First-principles data

We ran r2SCAN+D3(BJ) on a C-for-P substitution (C_P) (site 2 of 2) in InGa₂PAs₂ (P3m1, no. 156) (1 of 8 replaced) (remark: doubtful) and found that its net spin magnetisation per cell is 0.499 μB and its largest on-site spin moment is 0.019 μB.
When Sc₂TiRh₃ (P4/mmm, no. 123) is calculated with MACE-MPA-0 (machine-learned potential), the Voigt–Reuss–Hill shear modulus is 48.08 GPa, the VRH Young's modulus is 129.8 GPa, the C11 is 210.8 GPa, the C12 is 122.8 GPa, the C13 is 113.4 GPa and the C33 is 182.0 GPa.
We ran rev-vdW-DF2 on CrGaS₃ (Cmc2₁, no. 36) and found that its average volume per atom is 19 Å^3/atom.
We ran SevenNet-l3i5 (machine-learned potential) on a neutral missing O atom (v_O) in LaScO₃ (P-6m2, no. 187) (45-atom supercell, referenced to the pure elements) and found that its E_f is 4.2 eV.